Simulation summary

When the point defect W_Hf in monoclinic HfO2 (spin state with total moment 2 μB for defect charge 0 and 3 μB for defect charge -1) is calculated with DD-r2SCAN (remark: such values missed their lab check), the relaxation energy (charge 0, from the geometry of charge -1) is 1.43 eV, the Huang Rhys factor (charge 0, from the geometry of charge -1) is 38, the effective phonon energy (charge 0, along the 0/-1 configuration coordinate) is 33 meV, the relaxation energy (charge -1, from the geometry of charge 0) is 1.44 eV, the Huang Rhys factor (charge -1, from the geometry of charge 0) is 48 and the effective phonon energy (charge -1, along the 0/-1 configuration coordinate) is 26 meV.